Task: estimate the r²SCAN ΔSCF on r²SCAN+rVV10 geometries result for a surface Rh atom (bonded to 9 Rh, and to P of the adsorbate; 0.2 Å above the adsorbate-free surface's top heavy atom) beside intact adsorbed PH3 on clean Rh(111) (1.01 nm⁻² coverage) (remark: its lab check passed, but had no case like this; at best metastable, as a reacted form is lower).
Answer: core-level Rh 3d5/2 binding energy (from the Fermi level, calibrated to one measured line) 307.33 eV, core-level Rh 3d5/2 binding-energy shift (relative to the substrate's own line) 0.11 eV, initial-state part of the Rh 3d5/2 shift (relative to the substrate's own line) -0.23 eV and final-state (screening) part of the Rh 3d5/2 shift (relative to the substrate's own line) 0.34 eV